Calculated properties

Q: What does rev-vdW-DF2 give for the band of the C-O stretch of CO bonded to Ru (one mode per cell) at the reacting site after the step CoCp(CO)2 → Co(C5H5)(CO)* + CO* on bare Ru(0001) surface (1.0 nm² cell) (remark: the product may have lower forms)?
A: The mean length of the stretching bonds is 1.166 Å.

Task: estimate the DFT-PBEsol result for the band of the N-C stretch of CH2 bonded to C and N (mixed with the N-C stretch of CH3 bonded to N; one mode per cell) at the reacting site before the step O-Hf(NEtMe)(OH)2* + H2O → O-Hf(OH)3* + HNEtMe (earlier: Hf(NEtMe)4 binds at O-H and loses NEtMe as HNEtMe, then H2O replaces the grafted group's NEtMe with OH, releasing HNEtMe (twice)) on SiO₂(101) (α-cristobalite, 4.9 single silanols/nm²) (1.6 nm² cell).
Answer: mean length of the stretching bonds 1.453 Å

Task: estimate the rev-vdW-DF2 result for the band of the symmetric N-H stretch of weakly hydrogen-bonded NH2 bonded to Si (one mode per cell) at the reacting site after the step N-H* + Hf(NMe2)4 → N-Hf(NMe2)3* + HNMe2 on β-Si₃N₄(101̄0) with NH₂ and NH coverages of 4.5 and 4.5 nm⁻² (1.3 nm² cell) (remark: the product may have lower forms).
Answer: mean length of the stretching bonds 1.027 Å

Task: estimate the r2SCAN+rVV10 result for the band of the C-C stretch of CH bonded to two C and Ir (mixed with the bend of CH bonded to two C and Ir; the higher in wavenumber of 2 such; one mode per cell) at the reacting site after the step RuCp2 → Ru(C5H5)* + C5H5* on Ir(111) covered by a quarter monolayer of fcc-hollow O in a (2×2) structure (1.0 nm² cell) (remark: the product may have lower forms).
Answer: mean length of the stretching bonds 1.422 Å, Cartesian force constant between the bond's two atoms (along the bond) 29.2 eV/Å² and share of the named motion in the band 50 %

Task: estimate the r2SCAN+rVV10 result for the band of the symmetric Ge-H stretch of GeH2 bonded to two Ge (one mode per cell) at the reacting site after the step Ge2H6(g) → Ge2H5* + H* (at the two atoms of one dimer (bare Ge and bare Ge)) on clean Si(001)-2×1 (2.4 nm² cell) (remark: the product may have lower forms).
Answer: mean length of the stretching bonds 1.534 Å and Cartesian force constant between the bond's two atoms (along the bond) 15.5 eV/Å²

Task: estimate the DFT-PBEsol result for the band of the O-H stretch of weakly hydrogen-bonded OH bonded to two Al (the lower in wavenumber of 2 such; one mode per cell) at the reacting site before the step O-SiMe3* + ZnEt2 → O-ZnEt* + SiMe3Et (earlier: SiMe3(NMe2) binds at O-H and loses NMe2 as HNMe2) on OH-terminated α-Al₂O₃(0001) with 15.3 bridging OH nm⁻² (1.4 nm² cell).
Answer: mean length of the stretching bonds 0.969 Å

Q: What does r2SCAN+rVV10 give for the band of the Ga-O stretch of OH bonded to Ga and W (mixed with the antisymmetric W-F stretch of F bonded to W; Ga-F stretch of F bonded to Ga and W; one mode per cell) at the reacting site after the step O-H* + WF6 → O-WF5* + HF on amorphous InGaZnO₄ with a surface OH density of 6.9 nm⁻² (1.2 nm² cell) (remark: one small patch, and a learned potential made the glass; the product may have lower forms)?
A: The mean length of the stretching bonds is 1.967 Å, the Cartesian force constant between the bond's two atoms (along the bond) is 6.4 eV/Å² and the share of the named motion in the band is 33 %.

Task: estimate the rev-vdW-DF2 result for the band of the Mo-O stretch of O bonded to Hf and Mo (one mode per cell) at the reacting site after the step O-MoO2Cl* + H2O → O-MoO2(OH)* + HCl (earlier: MoO2Cl2 binds at O-H and loses Cl as HCl) on OH-covered monoclinic HfO₂(1̄11) (2.3 terminal OH nm⁻², 2.3 bridging OH nm⁻²) (1.3 nm² cell) (remark: the product may have lower forms).
Answer: mean length of the stretching bonds 1.792 Å

Task: estimate the rev-vdW-DF2 result for the band of the symmetric C-H stretch of CH3 bonded to C (2 modes per cell) at the reacting site after the step AlMe2(OiPr) → AlMe(OiPr)* + Me* on bare Mo(110) surface (1.1 nm² cell) (remark: the product may have lower forms).
Answer: mean length of the stretching bonds 1.103 Å